DFT results

Compound  Symmetry  Case  Method  Remark  Result  expt.
Cu<sub>3</sub>Cl<sub>2</sub>Br  I4/mmm  -  PBE  -  formation energy from the elements -0.20 eV atom⁻¹  -
RbTiOSe  Pmm2  -  vdW-DF2  -  DOS within ~0.2 eV of E<sub>F</sub> 0.403 states/eV per atom; ⟨v<sub>F</sub>⟩ 1.623 10⁵ m/s; spin polarization near E<sub>F</sub> 91.89 %; highest spin moment of any atom 0.929 Bohr magnetons  -
CoNi<sub>3</sub>Si<sub>8</sub>  R-3m  -  PBE  -  DOS within ~0.4 eV of E<sub>F</sub> 0.203 states/eV per atom  -
Ca<sub>3</sub>BiNbO<sub>7</sub>  I4mm  -  PBE  -  formation energy from the elements -2.32 eV atom⁻¹  -
Cd4Pb2S3Se3  P3m1  -  PBEsol0  -  calculated minimum vertical band gap 2.693 eV  -
BaPbHf<sub>2</sub>O<sub>6</sub>  P4/mmm  biaxially strained by +0.8% in the (001) plane  SevenNet-0 (machine-learned potential)  -  energy difference ΔE with respect to the unstrained lattice 1.996 meV per atom; mean in-plane normal stress in the tension-positive convention 2.686 GPa  -
FeBrCl  P4/nmm  -  SCAN  doubtful: it includes the strain energy of another functional's geometry  formation energy from the elements -0.47 eV atom⁻¹  -
La<sub>2</sub>FeAlO<sub>6</sub>  P4/mmm  -  SevenNet-0 (machine-learned potential)  without LO-TO splitting  highest-frequency Γ mode without LO–TO splitting 646 cm^-1  -
ordered Mg<sub>0.2</sub>Zn<sub>0.8</sub>O  R-3m  +1.12% [0001]/[11-20] shear strain  PBE  -  mean nearest-neighbour (NN) spacing 2.146 Å; min. Zn–1NN distance 2.155 Å; d<sub>max</sub> from Zn to its first coordination shell 2.191 Å  -
ordered In<sub>0.25</sub>Ga<sub>0.75</sub>Sb  Pmm2  -  PET-OMAD-S (machine-learned potential)  -  bulk modulus 47 GPa  -
1T-RhTe<sub>2</sub>  P-3m1  biaxially strained by -1.2% in the (0001) plane  PBE+rVV10L  -  calculated energy gap 0.00 eV  unstrained RhTe2 (phase not stated): band gap 0 eV (a metal, no gap)
SnPb<sub>5</sub>Ge<sub>6</sub>  P-4m2  -  PBE  -  average volume per atom 32.9 Å^3/atom  -
BaSe  Fm-3m  constrained to the BaTe lattice  PBEsol  -  Voigt-Reuss-Hill Poisson ratio ν<sub>VRH</sub> 0.153; polycrystalline longitudinal elastic wave velocity v<sub>l</sub> 2.915 km/s; v<sub>t</sub> (polycrystal) 1.867 km/s; Debye temperature from elastic constants 175.9 K  -
PtHgO<sub>2</sub>  P2<sub>1</sub>/c  -  SevenNet-0 (machine-learned potential)  doubtful: it relaxed to a cell whose proportions differ from the given one's by over 8%  formation energy from the elements -0.37 eV atom⁻¹  -
ordered Hf<sub>0.25</sub>Zr<sub>0.75</sub>O<sub>2</sub>  Pmmm  6 GPa  optB88-vdW  -  electron effective mass 0.81 mₑ  -
Li<sub>2</sub>NbBiO<sub>6</sub>  R-3  biaxially strained by +1.5% in the (0001) plane  PBE  -  strain perpendicular to the (0001) plane -1.354 %  -
Mg3SnSi2N6  P31m  +2% biaxial strain in the (11-20) plane  PBE  -  unit cell dimension c 5.478 Å; crystal density 3.727 g/cm³; mean nearest-neighbour (NN) spacing 1.864 Å; min. Sn–1NN distance 2.014 Å; d<sub>max</sub> from Sn to its first coordination shell 2.274 Å; strain perpendicular to the (11-20) plane -1.217 %  -
ordered Hf<sub>0.125</sub>Zr<sub>0.5</sub>Ti<sub>0.375</sub>Si  Pm  -  LDA  -  DOS within ~0.4 eV of E<sub>F</sub> 0.370 states/eV per atom  -
ordered Sc<sub>0.5</sub>Ga<sub>0.5</sub>N  Pmmn  constrained to the ScInN<sub>2</sub> lattice  MS2  -  calculated energy gap 1.53 eV  -
HfO2  Pca21  -2% uniaxial strain along [100]  HSE06@PBE  -  calculated energy gap 6.25 eV  unstrained HfO2 (phase not stated): band gap 5.65 eV (indirect)
ZnSnAs<sub>2</sub>  R3m  -  SevenNet-l3i5 (machine-learned potential)  -  bulk modulus 49 GPa  -
LiInC<sub>12</sub>  P6/mmm  -  PBE  doubtful  crystal density 2.271 g/cm³; mean nearest-neighbour (NN) spacing 1.702 Å; unit cell dimension c 12.19 Å; ⟨d⟩ from the In site to its 18 NNs 4.385 Å  -
Ir<sub>3</sub>Co<sub>5</sub>  Cmm2  -  PBEsol  -  total magnetic moment per atom 0.86 μ_B/atom  -
TaW<sub>2</sub>Mo<sub>2</sub>  Cm  -  PBE  -  average volume per atom 16.3 Å^3/atom  -
InAlO3  R-3c  -  PBE  -  hole effective mass (harmonic mean over directions) 4.857 mₑ  -
ordered Mg<sub>0.5</sub>Cd<sub>0.5</sub>Te  R3m  -  HSE06@PBE  -  calculated minimum vertical band gap 1.931 eV  -
AgCuSn  I4mm  -  PW91  -  DOS within ~0.2 eV of E<sub>F</sub> 0.281 states/eV per atom; ⟨v<sub>F</sub>⟩ 10.54 10⁵ m/s  -
Ta<sub>2</sub>Nb<sub>2</sub>V<sub>3</sub>N<sub>7</sub>  C2/m  -  r2SCAN  -  cell parameter a 13.22 Å; b-axis length 3.039 Å; unit cell dimension c 7.539 Å; crystal density 9.468 g/cm³; mean nearest-neighbour (NN) spacing 2.059 Å; lattice parameter β (conventional cell) 112.3 deg  -
rock-salt WN  -  -  rSCAN  -  DOS within ~0.2 eV of E<sub>F</sub> 0.644 states/eV per atom; ⟨v<sub>F</sub>⟩ 8.322 10⁵ m/s  -
MnO<sub>2</sub>  P4<sub>2</sub>nm  -  PBE  -  electron effective mass 1.37 mₑ  -
SbVC<sub>2</sub>  R3m  -  LDA  -  lowest optical phonon frequency at Γ (imaginary shown as negative) 96.93 cm^-1  -
ordered PbSe<sub>0.5</sub>Te<sub>0.5</sub>  P4mm  -0.5% axial strain in the [001] direction  GFN1-xTB (tight binding)  without LO-TO splitting  highest-frequency Γ mode without LO–TO splitting 148 cm^-1  -